Calculated properties

| crystal | symmetry | case | method | length of the most stretched Ni–Ni bond at 15% tensile strain [angstrom] | length of the most stretched Ni–Ni bond at 18% tensile strain [angstrom] | length of the most stretched Ni–Ni bond at 21% tensile strain [angstrom] | length of the most stretched Ni–Ni bond at 24% tensile strain [angstrom] | length of the most stretched Ni–Ni bond at 27% tensile strain [angstrom] |
|---|---|---|---|---|---|---|---|---|
| nickel monosilicide | #62 | MnP-type structure, axes b < a < c, in uniaxial strain normal to (100), lateral lattice held | r²SCAN | 3.015 | 3.089 | 3.164 | 3.240 | 3.317 |